DFT results

compound  system  theory  remark  result
substitutional hydrogen impurity on a host site 4.0 Å below the stepped (321) face of molybdenum  H displaced to one side of the vacant site, energy includes forming the vacancy  r²SCAN+rVV10 on rescaled rev-vdW-DF2 geometries  the same calculation in rev-vdW-DF2 missed its lab check on pure metals  substitutional formation energy of H on the Mo site relative to ½ H₂(g) and bulk Mo 2.70 eV
Sc in place of one Si atom in the top plane of the Si/Ti-terminated C54-TiSi2(131) surface  axes a < b < c  BEEF-vdW on rescaled rev-vdW-DF2 geometries  the same calculation in rev-vdW-DF2 missed its lab check on pure metals  formation energy of substitutional Sc on the Si site (referenced to the elemental solids) 0.61 eV; segregation energy relative to the equivalent site 4.6 Å below the surface (negative if this site is favored) -0.45 eV
substitutional Mg at a lattice site 4.0 Å below the ferromagnetic Ni(111) surface  -  BEEF-vdW on rescaled rev-vdW-DF2 geometries  the same calculation in rev-vdW-DF2 missed its lab check on pure metals  Mg-on-Ni substitutional formation energy E_form with chemical potentials from the elemental solids (Ni ferromagnetic) -0.15 eV
Nb_Cu defect 1.8 Å below the Cu(100) surface  -  r²SCAN+rVV10 on rescaled rev-vdW-DF2 geometries  the same calculation in rev-vdW-DF2 missed its lab check on pure metals  formation energy of substitutional Nb on the Cu site (referenced to the elemental solids) 1.16 eV; segregation energy relative to the equivalent site 5.4 Å below the surface (negative if this site is favored) -0.08 eV
Si-terminated ZrSi₂(021) surface with one Si atom at 5.3 Å depth replaced by Ga  lattice constants c < a < b  BEEF-vdW on rescaled rev-vdW-DF2 geometries  the same calculation in rev-vdW-DF2 missed its lab check on pure metals  substitutional impurity formation energy (μ_Ga set by gaseous GaH₃ minus 3/2 H₂, μ_Si by bulk solid Si) -1.08 eV
Sc-terminated ScSi(010) surface with one Sc atom at 2.6 Å depth replaced by Ni  c < a < b setting, Ni moves off the lattice site on relaxation  BEEF-vdW on rescaled rev-vdW-DF2 geometries  the same calculation in rev-vdW-DF2 missed its lab check on pure metals  substitution energy E_sub (Ni from FM bulk Ni, Sc to bulk Sc) 2.16 eV; segregation energy relative to the equivalent site 4.8 Å below the surface (negative if this site is favored) -0.02 eV
Pd_Rh defect 4.0 Å below the Rh(110) surface  -  rev-vdW-DF2  this method missed its lab check on pure metals  formation energy of substitutional Pd on the Rh site (referenced to the elemental solids) 0.28 eV; segregation energy relative to the equivalent site 5.2 Å below the surface (negative if this site is favored) -0.01 eV
substitutional Hf at the Al site 4.2 Å below the Al/Ru-terminated RuAl(110) surface  -  rev-vdW-DF2  this method missed its lab check on pure metals  formation energy of substitutional Hf on the Al site (referenced to the elemental solids) -0.42 eV
Be_W in a-W₃₆Si₁₄N₅₀  site-averaged  r2SCAN  not checked against measurements; a learned potential made the glass  E_f of the substitutional defect relative to bulk Be and bulk W -1.08 eV
substitutional Sc at the Ni site 5.0 Å below the Ni/Si-terminated NiSi(010) surface  indexed with b < a < c  rev-vdW-DF2  this method missed its lab check on pure metals  Sc-on-Ni substitutional formation energy E_form with chemical potentials from the elemental solids (Ni ferromagnetic) 1.90 eV
Ru in place of one Si atom in the top plane of the Si/Ti-terminated TiSi(210) surface  axes b < c < a  r²SCAN+rVV10 on rescaled rev-vdW-DF2 geometries  the same calculation in rev-vdW-DF2 missed its lab check on pure metals  formation energy of substitutional Ru on the Si site (referenced to the elemental solids) 1.86 eV; segregation energy relative to the equivalent site 5.0 Å below the surface (negative if this site is favored) 0.29 eV
Al-terminated Al₃Ta(110) surface with one Al atom at 5.3 Å depth replaced by Ir  -  rev-vdW-DF2  this method missed its lab check on pure metals  formation energy of substitutional Ir on the Al site (referenced to the elemental solids) -0.15 eV